Computed values

- HfO2 in Pca21, La on Hf's site next to Mg on Hf's site, charge 0, spin 1/2, about C1 symmetry, nucleus: O with 3 Hf at 2.05 to 2.24 Å, 2.48 Å from the atom with the most spin: PBEsol on HSE06 geometries (remark: the electron may be partly the host's own) isotropic ¹⁷O hyperfine coupling a -16.1 MHz, axial ¹⁷O hyperfine coupling b (A∥ = a + 2b) -25.9 MHz, quadrupole coupling eQVzz/h of ¹⁷O 2.03 MHz, net spin on the atom (in its Voronoi cell) 0.165 electrons